Simulation summary

## TaNbWRu (110) surface in F-43m, film 6.7 angstroms in thickness
HSE06 results
calculated electronic band gap: 0.0 eV

## cobalt (Co) in P6/mmm, (10-10) surface, film 11.2 angstroms in thickness
PBEsol results
net magnetic moment μ: 1.7 μB per atom

## Zr4Ti7VMo4 in I4mm, close pair
r2SCAN results
DOS within ~0.4 eV of E_F: 1.376 states/eV per atom
energy change ΔE on forming the pair from isolated defects: 0.105 eV

## MgRhSb in F-43m, (110) surface, 8.7 Å film
HISS results
work function φ: 4.2 eV

## Cu₃Si₂ in R-3m, V_Si⁰, supercell size: 35 atoms, chemical potential limit: Si-rich
PBEsol results
formation energy: 0.4 eV

## ZrRuFeSn in F-43m, (110) surface, 8.9 Å film
r2SCAN+rVV10 results
DOS within ~0.2 eV of E_F: 0.621 states/eV per atom
spin polarisation in the vicinity of the Fermi level: -2.27 %
maximum site-projected spin moment: 2.724 μ_B

## Fr₃K₂AgSb₂ in R-3m
r2SCAN results
E_f: -0.5 eV atom⁻¹

## ZrW₆B₇ in P-1, short dopant–dopant distance
BEEF-vdW results
remark: doubtful: it includes the strain energy of another functional's geometry
energy change ΔE on forming the pair from isolated defects: 0.101 eV

## ordered Ta₀.₇₅Nb₀.₂₅W₂ in P3m1, V_Ta⁰ (next to 1 Nb and 7 W), supercell size: 36 atoms, reference: pure elements
r2SCAN results
formation energy: 4.1 eV

## ordered MoP₁.₅As₀.₅ (010) surface in Cm, film 6.3 angstroms in thickness
LDA results
work function φ: 4.8 eV

## α-yttrium fluorosulfide (100) surface in P4/nmm, film 14.9 angstroms in thickness
HSE06 results
calculated electronic band gap: 2.6 eV

## PuNiC₂ (010) surface in Amm2, film 4.5 angstroms in thickness
r2SCAN results
surface energy per unit area: 1.9 J m⁻²

## Ga₃Al₄PAs₆ in Cm, Si_Ga (next to 2 As and 2 P), substitution level 1/6
r2SCAN results
remark: doubtful
substitution energy E_sub: 1.6 eV

## 2H-TaSe2 in P63/mmc, Ge substituting for Ta, 1 in 8
rVV10 results
substitution energy E_sub: 3.0 eV

## Co₄Ni (110) surface in I4/m, film 7.7 angstroms in thickness
PBEsol+DMFT results
largest persistent d-electron local moment in the paramagnet: 1.596 μ_B
max. instantaneous d moment: 1.865 μ_B
quasiparticle mass enhancement: 3.730

## perovskite strontium hafnium sulfide (100) surface in Pnma, film 10.6 angstroms in thickness
r2SCAN results
surface energy per unit area: 0.7 J m⁻²

## wolframite-type scandium tantalate
HSE06+BSE results
E_b^exc of the direct-exciton ground state: 0.689 eV
lowest optically allowed excitonic transition energy: 5.217 eV
index of refraction n at a wavelength of 589 nm accounting for electron-hole attraction: 2.277

## CoAg (11-20) surface in P3m1, film 5.4 angstroms in thickness
HSE06 results
remark: doubtful: the cells may be in different spin or electronic states, so their differences needn't come from the stated change
DOS within ~0.2 eV of E_F: 0.336 states/eV per atom
spin polarisation in the vicinity of the Fermi level: -13.05 %
maximum site-projected spin moment: 2.082 μ_B

## MgCd₂Zn₄S₇ in Cm, V_S⁰ (site 3 of 7), supercell size: 28 atoms, reference: pure elements
r2SCAN+D3(BJ) results
formation energy: 3.3 eV

## ordered In₀.₂₅Al₀.₂₅Ga₀.₅P₀.₅Sb₀.₅ in P1
r2SCAN results
atomic volume: 26 Å3/atom

## Ca3YHf2As6 in C2/m
HSE12s results
DOS within ~0.4 eV of E_F: 0.234 states/eV per atom

## Hf₂ZrNbS₈ in Pm, sheet, 1L
HSE06+D3(BJ) results
calculated electronic band gap: 0.0 eV

## Ti2TaRu3 in Cmmm
r2SCAN results
atomic volume: 15 Å3/atom

## Ga₅N₃As₂ in C2
PET-OMat-S+D3(BJ) (machine-learned potential) results
atomic volume: 15 Å3/atom